Calculated properties

Calculations on rhombohedral AuCd (R-3m) with r²SCAN (remark: without LO-TO splitting) yield a maximum zone-center phonon frequency (no LO-TO splitting) of 149 cm⁻¹.